First-principles data

gas-phase dissociative ionization e⁻ + MgH(NMe2) → MgH⁺ + NMe2 + 2 e⁻ | CCSD(T)//ωB97X-D3(BJ) (remark: not checked against measurements) | thermodynamic threshold (T = 0 K) 9.94 eV
gaseous W(PF3)3⁻, doublet, anion of: tris(trifluorophosphine)tungsten | ωB97X-D3(BJ) | zero-point energy 0.866 eV
GaP, H hopping between interstitial positions, path: the lowest for long-range travel, charge -1 | r2SCAN (remark: not checked against measurements) | migration energy ΔE_m 0.94 eV | migration volume (positive if pressure raises the barrier) -0.4 Å³ | dE_m/dε for in-plane biaxial strain, (001) plane (ε > 0 in tension) 3 meV/% | lowest (signed) strain coefficient of the migration energy among orientations, under uniaxial tension along [110] -27 meV/% | largest (most positive) strain coefficient of the migration energy among orientations, under uniaxial tension along [110] 29 meV/%
HfO₂ in the tetragonal P42/nmc structure with Al replacing 12.5% of the cations, charge-balanced by vacancies on 3.12% of the O sites, clamped to the polar phase's (001) plane at -2% biaxial strain, in its own lowest orientation, one quasi-random Hf28Al4O62 cell | PBEsol (remark: not checked against measurements; the tetragonal cell is distorted, and is tetragonal only on average) | theoretical VBM–CBM gap (counting any defect levels) 4.2 eV
SiH₄* on Si-terminated C54-TiSi₂(111) precovered by Cl* at 10.3 nm⁻², 1.36 nm² cell | r2SCAN+rVV10//rev-vdW-DF2 (remark: the same calculation in rev-vdW-DF2 missed its lab check on clean surfaces; the surface itself rearranges; the layer rearranges into a lower form than its reference; the layer has a lower arrangement that the search missed; may include a further rebuilding of the surface) | adsorbate binding energy (negative = attractive) -0.19 eV
HfO₂:Ti (Pca2₁, Ti on 12.5% of cation sites), stress-free, one quasi-random Hf28Ti4O64 cell | HSE06 (remark: not checked against measurements) | cell parameter a 5.256 Å | cell parameter b 4.992 Å | lattice constant c 5.039 Å
reaction Ru(CH2CHCH2)2(cod)* + O* → Ru(CH2CHCH2)(cod)* + CH2CHCH2O* on Ru(0001), cod: 1,5-cyclooctadiene | optB88-vdW//rev-vdW-DF2 (remark: the same calculation in rev-vdW-DF2 missed its lab check; only an estimate, as no saddle converged) | E_TS − E_IS, with the reactants adsorbed separately as the initial state 1.45 eV
unsupported MgO(100) film (NaCl structure, Fm-3m, 8 cation layers), 2×2 cell, with 2 H2O taken up on each face per 35 Å² cell | r2SCAN on r2SCAN+rVV10 geometries (remark: not checked against measurements; sensitive to the arrangement of H) | size of the vacuum-level shift from one face to the other 0.01 eV
hydroxylated α-Al2O3(0001), with 15.3 bridging OH per nm², reaction O-H* + AlBr3 → O-AlBr2* + HBr (first ligand exchange), 1.37 nm² cell | RPBE//r2SCAN+rVV10 (remark: r2SCAN+rVV10 missed its lab check on barriers) | forward reaction barrier from the adsorbed state 1.09 eV | apparent barrier referenced to separated reactants -0.16 eV | energy barrier of the reverse surface reaction, from adsorbed products 0.63 eV | energetic span of the reaction path, desorption included (largest rise from any state to a later one) 1.09 eV
additional B atom in a-MoN, in one cell, at the most stable site, with nearby atoms N 1.46, N 1.50, Mo 2.30, Mo 2.41, Mo 2.48, Mo 2.51, Mo 2.56, Mo 2.61 Å away, without zero-point energy | r2SCAN (remark: not checked against measurements; a learned potential made the glass) | solution energy at the most stable site (per atom, from α-rhombohedral B) -1.15 eV
the Σ9 (221)[1-10] symmetric tilt grain boundary in bcc Nb | PBEsol + Landauer transport (remark: the same calculation in r2SCAN missed its lab check) | Sharvin-corrected specific resistance 0.513 fΩ m² | average probability of electron reflection 49.3 % | specific Landauer conductance (per unit area) 0.9600 ×10¹⁵ S/m²
β-Si3N4 (P63/m), Sc on Si's site | HSE06 (remark: not checked against measurements) | free-to-bound emission linewidth at room temperature (electron capture in charge state 0) 0.66 eV
amorphous SiO2 with 4.1 OH per nm², reaction O-[C3H9Si]* + HfCp(OMe)3 → O-Hf(C5H5)(OMe)2* + [C3H9Si]OMe (HfCp(OMe)3 = (cyclopentadienyl)trimethoxohafnium) at a full inhibitor layer of (dimethylamino)trimethylsilane (bound by SiMe3(NMe2) + H* → SiC3H9* + C2H7N; 2.8 per nm²), less one molecule per cell,, 1.45 nm² cell | r2SCAN+rVV10 (remark: not checked against measurements; one patch of a glass that a learned potential made; the slab has a lower form) | ΔE, separated reactants → adsorbed products -0.14 eV
CH3C(CH3)N adsorbed on Co/Si-terminated CoSi(100) | rev-vdW-DF2 (remark: this method missed its lab check) | formation energy w.r.t. CH₄(g) + NH₃(g) + H₂(g) 1.75 eV
the gas-phase dissociative electron attachment e⁻ + GaMe2(iBu) → GaMe(iBu) + CH3⁻ | r2SCAN-D4//ωB97X-D3(BJ) (remark: not checked against measurements) | thermodynamic threshold (T = 0 K) 3.10 eV
oxygen vacancy in amorphous InGaZnO₄, 168-atom sample no. 2, Fermi level at the conduction band minimum, against ½O2 | HISS (remark: a learned potential made the glass; not checked against measurements) | formation energy of the most stable site plus percolation barrier for migration, charge +2 4.70 eV
3R-MoS₂, Sn_{Mo} center | DD-RSH-CAM | maximum stable charge state, q_max 0.00 e | lowest stable charge state q -2 e
rearranged form of bare monoclinic HfO2(001), after replacing 8.5 O per nm² by S, 1.05 nm² cell | r2SCAN+rVV10 (remark: a rebuilt layer, which a real surface needn't reach) | average Bader charge on added S atoms coordinated to 2 Hf -1.06 e | mean S-Hf bond length for added S bonded to 2 Hf 2.413 Å
H-terminated Ge(111) surface, one H atop each top Ge atom, after I substitution of 7.2 H nm⁻², removal of one surface atom as GeI(g), 1.25 nm² cell | rev-vdW-DF2//r2SCAN+rVV10 (remark: not checked against measurements; an upper bound) | minimum removal energy over the sites sampled, any ligands coming from the surface 3.01 eV
PhSH adsorbed on TiN(111), with a full layer of NH in the places of the next N, coverage 1.08 per nm², intact | r2SCAN+rVV10 (remark: an idealized termination) | shortest non-bonded adsorbate H to surface H distance 1.96 Å | largest change in S-C bond length on adsorption 0.021 Å | largest change in S-H bond length on adsorption 0.014 Å
amorphous mixed oxide of indium, gallium and zinc in the atomic proportions 2:2:1, Ga atom (bonded to 4 O; 2.28 Å from the defect) at interstitial H (charge -1; as a hydroxyl; nearest metals Ga at 2.3 Å, Ga at 2.8 Å, In at 2.9 Å, Zn at 2.9 Å and In at 3.3 Å) | HSE06 on r2SCAN geometries (remark: such values missed their lab check; a learned potential made the glass; metals trap two of the electrons, and in HSE06 such forms are almost never as stable as charge +1; includes a lasting rearrangement of the glass) | C_Q(⁷¹Ga) -15.9 MHz
reaction WOCl4(g) + 5/2 Si2H6(g) → WSi2(s) + 2 SiCl2(g) + SiO(g) + 15/2 H2(g) | RPBE//rev-vdW-DF2 (remark: this method missed its lab check, putting depositions too far uphill) | reaction energy without zero-point or thermal corrections 1.19 eV | Δ_rG at 200 °C, p_i = 1 bar for every gas -3.11 eV | Δ_rG at 300 °C, p_i = 1 bar for every gas -3.91 eV | Δ_rG at 400 °C, p_i = 1 bar for every gas -4.72 eV
gaseous methyl isocyanide (CNMe), N atom (bonded to 2 C), isolated molecule | RPBE ΔSCF on r2SCAN+rVV10 geometries | N 1s CEBE (vs. vacuum, calibrated to one measured line) 406.53 eV | nitrogen 1s core-electron binding energy shift (ΔCEBE) from N bonded to 3 H in gaseous NH₃ 1.01 eV
bare Rh(111), N atom (in C6H14NSi; bonded to 2 C and Si) of reacted SiH3(NiPr2) (split into C6H14NSi (on Rh) and 3 × H (on Rh)), coverage 1.01 per nm² | r2SCAN on r2SCAN+rVV10 geometries (remark: other products may be lower) | ground-state partial charge on N from Bader analysis -1.57 e | atoms-in-molecules (AIM) charge on N with the core vacancy present and its charge counted -1.35 e | ΔN_Bader of the adsorbate (core-hole state minus ground state, overestimates charge transfer) 0.77
Si(100)-(2×1), with one H on each dimer atom, gain peak (mostly the rock of CH3 bonded to N) in the infrared difference spectrum (after less before, reacting groups only, field normal to the surface, 20 cm-1 line width) of the step Si-H* + Hf(NEtMe)4 → Si-Hf(NEtMe)3* + HNEtMe, 1.2 nm² cell | r2SCAN+rVV10 (remark: not checked against measurements; this method's intensities are noisy on Si and Ge, and weak ones by twofold or more; the product may have lower forms) | increase in infrared intensity per cell (equivalent single line of the same height) 9.4 km/mol
amorphous indium zinc oxide with an atomic In:Zn ratio of 5:1, O atom (bonded to 3 In; 3.40 Å from the defect) at interstitial H (charge -1; as H on metal; nearest metals In at 1.9 Å, In at 2.0 Å, In at 2.7 Å, In at 2.9 Å and In at 3.4 Å) | r2SCAN (remark: not checked against measurements; a learned potential made the glass; usually not the lowest form at this charge; includes a lasting rearrangement of the glass; without the cell's charged background, about 0.2 eV higher per unit of positive charge; with the core hole its sign may differ) | O 1s binding energy shift in the initial-state approximation, relative to the O mean in the pristine film -0.79 eV | O 1s binding energy shift without final-state effects, relative to the same atom in the absence of the defect -0.42 eV
an isolated pair of neutral Hg and Bi atoms, lowest electronic state found, head-on collision, by centre-of-mass energy | scalar-relativistic r2SCAN (remark: not checked against measurements; lacks spin-orbit coupling, which matters here) | closest-approach distance at 1 eV 2.419 Å | closest-approach distance at 3 eV 2.164 Å | closest-approach distance at 10 eV 1.884 Å | closest-approach distance at 30 eV 1.624 Å | closest-approach distance at 100 eV 1.339 Å
amorphous In-Ga oxide (In:Ga = 3:1), O atom (neighbours In at 2.11 Å (which has 5 O), In at 2.17 Å (5 O), In at 2.28 Å (5 O), In at 2.33 Å (5 O); 2.75 Å from the defect) at an O vacancy (charge +1; the missing O was bonded to 4 In; nearest metals In at 2.0 Å, In at 2.2 Å, In at 2.3 Å, In at 3.0 Å and Ga at 3.2 Å) | LAK on r2SCAN geometries (remark: a learned potential made the glass; it may ionize in a larger cell; this form is never the stable one in HSE06) | local s spin magnetization inside the PAW sphere 0.008 electrons | p spin population ρ_p inside the atom's PAW sphere 0.051 electrons
Si-N cleavage reaction in silicon nitride wet etching by aqueous HF₂⁻ (model cluster Si(NH₂)F₂-NHSiH₃), 3 further explicit waters, etchant at 1 mol/L, associative path | ωB97M-V/SMD//B3LYP-D4 (remark: this method missed its lab check) | ΔG of the reactant complex vs. separated reactants (25 °C) 25.9 kJ mol⁻¹ | ΔG‡(TS1) vs. separated reactants (Si–F formation + H transfer, 25 °C) 30.5 kJ mol⁻¹ | ΔG(INT1, adduct) at 25 °C relative to separated reactants -5.4 kJ mol⁻¹ | Gibbs energy ΔG at 25 °C of transition state 2 (2 hydrogen transfers) referenced to infinitely separated reactants 27.5 kJ mol⁻¹ | ΔG of the second intermediate vs. separated reactants (adduct, 25 °C) -8.1 kJ mol⁻¹ | relative Gibbs energy of the post-reaction complex (25 °C, separated reactants as zero) -95.0 kJ mol⁻¹
gas-phase reaction Ru(EtCp)(dmpd) + NH3 → Ru(dmpd)(NH2) + EtCpH, dmpd: 2,4-dimethylpentadienyl | CCSD(T)//PBE0-D3(BJ) (remark: not checked against measurements) | 298 K reaction enthalpy 254.8 kJ mol⁻¹
non-polar orthorhombic (Pbcn) HfO2 with Gd on 3.12% of the cation sites, Sc on 3.12% of the cation sites and compensating vacancies on 1.56% of the O sites, stress-free, one quasi-random Hf30GdScO63 cell | HSE06 on r2SCAN+rVV10 geometries (remark: not checked against measurements; 4f levels left out) | ΔE_HOMO relative to the polar Pca2_1 phase, aligned at the anions -0.31 eV | E_CBM − E_CBM(polar Pca21 phase), aligned at the anions -0.30 eV
an NbOI2-type monolayer of NbOBr2, at +4% strain along the metal-oxygen chain axis with the other axis held, uniform polarization reversal at fixed lattice | LDA (remark: not checked against measurements) | switching barrier 89.58 meV per 8-atom cell